Calculated properties

| compound | symmetry | case | theory | remark | result | measured |
|---|---|---|---|---|---|---|
| NpLi3S4 | Pmmm | - | DFT (r2SCAN) | doubtful: it includes the strain energy of another functional's geometry | energy relative to the Fmmm order 99.88 meV/atom | - |
| InPd2Zr2P | I-42d | - | PET-OMAD-S (machine-learned potential) | - | elastic constant C44 51.41 GPa; Poisson's ratio (Hill average) 0.340; longitudinal speed of sound in a polycrystal 5.017 km/s; transverse speed of sound in a polycrystal 2.472 km/s; elastic Debye temperature 307.9 K | - |
| In4CdPd | P4/mmm | - | PET-OMat-S (machine-learned potential) | - | volume 25.8 Å³ per atom | - |
| Sn6Au3Pd | P3m1 | - | rVV10 | doubtful: it includes the strain energy of another functional's geometry | energy of formation -0.17 eV per atom | - |
| CdMg3CsP3 | Pmm2 | at the lattice parameters of CsMg3CdAs3 | SCAN0 | - | calculated band gap 2.86 eV | - |
| Nb3Bi4LiO14 | C2/c | shear strain of +1.5% between the [001] and [010] directions | DFT (r2SCAN) | - | calculated smallest direct gap 3.267 eV | unstrained Nb3Bi4LiO14 (C2/c): band gap = 3.0 eV |
| Hf3SrBa2O9 | P4/mmm | - | CHGNet 0.3.0 (machine-learned potential) | - | volume 14.7 Å³ per atom | - |
| ScAuSe2 | P3m1 | - | PBEsol+U | - | mean electron mass 0.17 electron masses | - |